DFT results

Within DFT-LDA, rhombohedral RbBrCl2 (R-3m, No. 166) (remark: without LO-TO splitting) is found to have a maximum zone-center phonon frequency (no LO-TO splitting) of 279 1/cm.
orthorhombic CdMnSSe (Pmm2, No. 25) was studied in r2SCAN meta-GGA, where its electron effective mass m* equals 0.11 mₑ.
Within PET-MAD-S 1.6 (machine-learned potential), cubic Ta3Hg (Pm-3n, No. 223) is found to have a B_0 of 177 GPa.
Within r2SCAN+rVV10, orthorhombic Zn2SnC2 (Imm2, No. 44) is found to have an average DOS within approximately ±0.2 eV of the Fermi level of 0.276 states/eV per atom.
triclinic C20H16Cl4Cu4As4 (P-1, No. 2) was studied in rVV10, where its formation energy per atom equals -0.04 eV per atom.
orthorhombic K2PdBr3Cl (Amm2, No. 38) was studied in DFT (PBEsol), where its formation energy per atom equals -1.32 eV per atom.
Within rMS-RPBEl, hexagonal barium digermanide (P6/mmm, No. 191) is found to have an average DOS within approximately ±0.2 eV of the Fermi level of 0.533 states/eV per atom, a mean magnitude of the group velocity on the Fermi surface of 5.381 10⁵ m/s and a total energy with respect to the I41/amd structure of 33.31 meV/atom.
orthorhombic Rh5Al3 (Cmmm, No. 65) (under biaxial strain of +2% in the (010) plane) was studied in CHGNet 0.3.0 (machine-learned potential), where its average volume per atom equals 14.1 A^3/atom.
Within DFT-LDA, tetragonal PtNi8 (I4/mmm, No. 139) is found to have an average DOS within approximately ±0.2 eV of the Fermi level of 1.730 states/eV per atom, a near-E_F spin polarization of -73.59 % and a max. atomic spin moment m_s of 0.682 μ_B.
orthorhombic MnNi3Te2Se2 (Cmm2, No. 35) was studied in r2SCAN meta-GGA, where its Debye characteristic temperature from elastic data equals 240.4 K.
Within DD-PBE0, chalcopyrite magnesium silicon diphosphide (+1% strain along the [100] axis, no transverse cell relaxation) is found to have a lowest photon energy hν with α ≥ 10 μm⁻¹ of 3.347 eV, a spectral reflectance at 589 nm of 25.56 %, a real refractive index (589 nm) of 3.045, an optical extinction coefficient at a wavelength of 589 nm of 0.000, a real refractive index (193 nm) of 1.893 and an optical extinction coefficient at a wavelength of 193 nm of 2.636.
Within r2SCAN meta-GGA, hexagonal TlSb2 (P6/mmm, No. 191) is found to have an average volume per atom of 29.0 A^3/atom.
Within r2SCAN meta-GGA, Fe3Co3Pd2 (P4mm) is found to have an average DOS within approximately ±0.2 eV of the Fermi level of 0.421 states/eV per atom, a near-E_F spin polarization of -43.62 % and a max. atomic spin moment m_s of 3.289 μ_B.
Within r2SCAN+D3(BJ), C2N2Se (Pbca) (on the lattice of C2N2S) is found to have an average nearest-neighbour interatomic distance of 1.294 angstrom and an average distance from the Se site to its 2 nearest neighbors of 1.849 angstrom.
Within r2SCAN-L, trigonal ZrTa2SiC4 (P3m1, No. 156) is found to have an average volume per atom of 13.7 A^3/atom.
Within r2SCAN meta-GGA, NbAg2 (Immm) is found to have a lowest optical-branch frequency at the BZ center (negative for an imaginary mode) of 85.60 1/cm.